Calculated properties

r2SCAN predicts that barium tantalum oxide (BaTa<sub>3</sub>O<sub>8</sub>) (space group C2/m) has an average Ta-site bond length (first coordination sphere) of 1.926 Å. r2SCAN gives the Ta-Co-Al compound Ta<sub>2</sub>CoAl<sub>4</sub> (space group Cm) (remark: doubtful: the result may have an error that comes from the set-up or the analysis) an average Ta-site bond length (first coordination sphere) of 2.895 Å. r2SCAN predicts that the Nb-Ta-Pt-Al compound NbTa<sub>4</sub>PtAl<sub>2</sub> (space group Pm) (lattice fixed to that of NbMo<sub>4</sub>PtAl<sub>2</sub>) (remark: doubtful: the result may have an error that comes from the set-up or the analysis) has an average Ta-site bond length (first coordination sphere) of 2.759 Å. HSE06 gives CO<sub>8</sub>Rb<sub>3</sub>Ta (space group Cm) an average Ta-site bond length (first coordination sphere) of 1.784 Å.